CrRh2Al8 [Immm] | DFT-r2SCAN (remark: metallic, and in good metals electrons carry most of the heat) | bulk over shear modulus 1.59 | longitudinal sound speed 6.99 km/s | transverse sound speed 4.09 km/s | mean sound speed 4.54 km/s | Debye temperature 552 K | minimum lattice thermal conductivity 1.4 W/(m K)
BaSn₂S₅ [Pccn] | DFT-HSE06 | calculated least direct gap 2.56 eV | calculated band gap with spin-orbit coupling 2.50 eV | calculated least direct gap with spin-orbit coupling 2.56 eV; vs experiment: BaSn2S5 (orthorhombic): band gap = 2.35 eV (single crystal, approximate value)
Ba₂TmAg₅S₆ [C2/m] | DFT-r2SCAN | mean electron mass 0.54 m_e
MgFeP2O7 [P-1] | r2SCAN+U | mean spins with what they induce (Fe) 4 μB
NaMnZr2F11 [C2/m] | r2SCAN+U | shear modulus 24.5 GPa | Young's modulus 65.5 GPa | Poisson ratio 0.34 | density 3.52 g/cm³ | hydrostatic bulk modulus 64.5 GPa | universal anisotropy index 6.8
Fe₂Co₄Ge₂C [I4/mmm] | DFT-r2SCAN | states at the Fermi level per eV per atom of its element (Fe 3d) 0.30 | states at the Fermi level per eV per atom of its element (Co 3d) 0.28 | states at the Fermi level per eV per atom of its element (Ge 4s) 0.027 | states at the Fermi level per eV per atom of its element (Ge 4p) 0.085 | states at the Fermi level per eV per atom of its element (C 2p) 0.035
WMo2Cr [P4mm] | DFT-r2SCAN | electrons per atom (filled shells, W 5d) 4.8 | band centre from the Fermi level (filled shells, W 5d) -3.07 eV | electrons per atom (filled shells, Mo 4d) 5.2 | band centre from the Fermi level (filled shells, Mo 4d) -2.97 eV | electrons per atom (filled shells, Cr 3d) 5.1 | band centre from the Fermi level (filled shells, Cr 3d) -2.27 eV
Tl₂ScSbTe₄ [P2/m] | r2SCAN+rVV10 | bulk over shear modulus 1.72 | longitudinal sound speed 3.11 km/s | transverse sound speed 1.78 km/s | mean sound speed 1.98 km/s | Debye temperature 185 K | minimum lattice thermal conductivity 0.37 W/(m K)
Rb₃Mn₂Cl₄F₃ [Imm2] | r2SCAN+U | electrons per atom (filled shells, Rb 4p) 6.0 | band centre from the valence band top (filled shells, Rb 4p) -9.10 eV | electrons per atom (filled shells, Mn 3d) 5.2 | band centre from the valence band top (filled shells, Mn 3d) -1.94 eV | electrons per atom (filled shells, Cl 3p) 5.7 | band centre from the valence band top (filled shells, Cl 3p) -1.85 eV
NpAm₆O₁₂ [R-3] | DFT-r2SCAN | energy above hull 0.0 meV/atom | cohesive energy 6.06 eV/atom | density 10.89 g/cm³ | formation energy with spin-orbit coupling -3.375 eV/atom
Sr₆Ag₂In [Immm] | DFT-r2SCAN | nearest neighbours (Ag–Ag) 2.84 Å | nearest neighbours (Sr–Ag) 3.24 Å | nearest neighbours (Sr–In) 3.55 Å
MgMn₂(PO₄)₂ [P-1] | DFT-HSE06 | calculated least direct gap 4.96 eV